Simulation summary

We ran DFT (r2SCAN) on rhombohedral sodium palladium silicide (Na2Pd3Si) (space group R-3m) and found that its unscreened plasma energy of free electrons is 4.80 eV, its least unscreened plasma energy over polarisations is 4.09 eV, its lowest plasmon is 8.09 eV, its sunlight absorbed by an opaque piece is 45 %, its daylight through a 10 nm film is 31 % and its width of hyperbolic range is 0.00 eV.
When orthorhombic Ti-Ta-Co compound Ti4TaCo (space group Cmmm) is calculated with DFT (r2SCAN), the unscreened plasma energy of free electrons is 3.40 eV, the least unscreened plasma energy over polarisations is 2.96 eV, the lowest plasmon is 18.08 eV, the sunlight absorbed by an opaque piece is 41 %, the daylight through a 10 nm film is 19 % and the width of hyperbolic range is 0.00 eV.
When orthorhombic Ba-Au-Al compound Ba3Au2Al9 (space group Immm) is calculated with DFT (r2SCAN), the unscreened plasma energy of free electrons is 3.00 eV, the least unscreened plasma energy over polarisations is 2.67 eV, the lowest plasmon is 11.41 eV, the sunlight absorbed by an opaque piece is 41 %, the daylight through a 10 nm film is 17 % and the width of hyperbolic range is 0.00 eV.
We ran DFT (r2SCAN) on rhombohedral Y-Mg-Pt-Ga compound YMgPt4Ga2 (space group R-3m) and found that its unscreened plasma energy of free electrons is 5.28 eV, its least unscreened plasma energy over polarisations is 3.79 eV, its lowest plasmon is 13.04 eV, its plasmonic quality −ε1/ε2 at 633 nm is 0.60, its sunlight absorbed by an opaque piece is 33 % and its daylight through a 10 nm film is 29 %.
We ran DFT (r2SCAN) on hexagonal Ti-Co-Ga compound TiCoGa (space group P-62m) and found that its unscreened plasma energy of free electrons is 2.05 eV, its least unscreened plasma energy over polarisations is 1.75 eV, its lowest plasmon is 16.02 eV, its sunlight absorbed by an opaque piece is 44 %, its daylight through a 10 nm film is 14 % and its width of hyperbolic range is 0.00 eV.
We ran DFT (r2SCAN) on trigonal sodium lutetium copper phosphide (NaLuCu2P2) (space group P-3m1) and found that its unscreened plasma energy of free electrons is 2.36 eV, its least unscreened plasma energy over polarisations is 1.46 eV, its lowest plasmon is 0.76 eV, its width of clear window above plasmon is 0.61 eV, its sunlight absorbed by an opaque piece is 62 % and its daylight through a 10 nm film is 25 %.
We ran DFT (r2SCAN) on tetragonal calcium iridium gallium germanide (Ca2Ir3GaGe4) (space group P-4m2) and found that its unscreened plasma energy of free electrons is 4.52 eV, its least unscreened plasma energy over polarisations is 2.83 eV, its lowest plasmon is 17.13 eV, its plasmonic quality −ε1/ε2 at 633 nm is 0.61, its sunlight absorbed by an opaque piece is 38 % and its daylight through a 10 nm film is 35 %.
When hexagonal barium palladium arsenide (Ba2Pd6As3) (space group P-62m) is calculated with DFT (r2SCAN), the unscreened plasma energy of free electrons is 2.44 eV, the least unscreened plasma energy over polarisations is 2.30 eV, the lowest plasmon is 11.07 eV, the sunlight absorbed by an opaque piece is 48 %, the daylight through a 10 nm film is 30 % and the width of hyperbolic range is 0.00 eV.